Computed values

Calculations on the 197Au Mössbauer spectrum of TbAuGe (space group P63mc) with r2SCAN yield an Au quadrupole splitting of 2.24 mm/s, a zz component of the Au electric-field-gradient tensor in its principal axis system of 21.2 ×10²¹ V/m² and a ηQ(Au) of 0.00. With r2SCAN, we obtain for the 197Au Mössbauer spectrum of PtAu6Zn10 (space group P-31m) an Au quadrupole splitting of -1.27 mm/s, a zz component of the Au electric-field-gradient tensor in its principal axis system of -11.7 ×10²¹ V/m² and a ηQ(Au) of 0.38. Calculations on the 193Ir Mössbauer resonance in MgZr2Ir2 (space group Immm) with r2SCAN yield an Ir quadrupole splitting of 4.54 mm/s, a zz component of the Ir electric-field-gradient tensor in its principal axis system of 25.8 ×10²¹ V/m² and a ηQ(Ir) of 0.94. With r2SCAN, we obtain for the 193Ir Mössbauer resonance in MnRh4Ir (space group Cmmm) an Ir quadrupole splitting of -0.98 mm/s, a zz component of the Ir electric-field-gradient tensor in its principal axis system of -6.32 ×10²¹ V/m² and a ηQ(Ir) of 0.22.